{"compound": "beta-Si3N4", "space_group": "P63/m", "system": "H on N's site, 2c (on the threefold axis) N site, charge -2, H relaxed off the site, like an interstitial beside a vacancy, no free-carrier scattering, averaged over directions", "method": "PBEsol (partly with r2SCAN force constants) + T-matrix and Boltzmann transport", "remark": "the same calculation in r2SCAN missed its lab check on dopants that give free carriers; the defect's scattering is probably a little low; this method makes the pure crystal's conductivity far too high; rough, as an atom is too loosely held to be harmonic", "lattice thermal conductivity at 300 K (1e17 defects/cm³) [W/(m K)]": 163, "lattice thermal conductivity at 300 K (1e18 defects/cm³) [W/(m K)]": 160, "lattice thermal conductivity at 300 K (1e19 defects/cm³) [W/(m K)]": 141, "lattice thermal conductivity at 300 K (1e20 defects/cm³) [W/(m K)]": 77.9, "lattice thermal conductivity at 300 K (1e21 defects/cm³) [W/(m K)]": 27.4}